Calculated properties

Calculations on the band of the torsion of OH bonded to Ge (mixed with the Ge-O stretch of OH bonded to Ge; the higher in wavenumber of 2 such; one mode per cell) at the reacting site after the step Ge-O-H* + Hf(NMe2)4 → Ge-O-Hf(NMe2)3* + HNMe2 (earlier: GeCl4 binds at O-H and loses Cl as HCl, then H2O replaces the grafted group's Cl with OH, releasing HCl (three times)) on (101)-oriented alpha-cristobalite SiO2 with 4.9 Q3 Si-OH surface sites per nm² (cell area 1.6 nm²) with r2SCAN+rVV10 (remark: the product may have lower forms) yield a weight of the assigned motion in the band of 56 %.
With HSE06, we obtain for Zr on Hf's site next to interstitial N in monoclinic HfO2 in P21/c (charge +2, spin 1/2, about C1 symmetry, nucleus: O with 3 Hf at 2.08 to 2.26 Å and 1 Zr at 2.20 Å, 2.42 Å from the atom with the most spin) a ¹⁷O HFC principal value Aii (lowest in magnitude) of -9.16 MHz, a ¹⁷O principal hyperfine coupling constant (middle by magnitude) of -9.17 MHz, a principal component of A(¹⁷O) with the largest absolute value of -19.8 MHz and an A_iso^core(¹⁷O) of 2.49 MHz.